First-principles data

According to r2SCAN+U, Na₂FeH₂F₈ in C2/m has a Bader volume averaged over Na sites of 8.1 Å³, a Bader volume averaged over Fe sites of 6.3 Å³, a Bader volume averaged over H sites of 0.9 Å³ and a Bader volume averaged over F sites of 14.6 Å³.